DFT results

| formula | space group | theory | result |
|---|---|---|---|
| copper titanium fluoride CuTiF6 | P4/mmm | DFT-r2SCAN | density 3.08 g/cm³; cohesive energy 4.58 eV/atom; states at Fermi level 0.282 per eV per atom |
| barium iron oxide Ba3Fe2O7 | Pm | r²SCAN+U | density 6.02 g/cm³; energy above competing phases 22 meV/atom |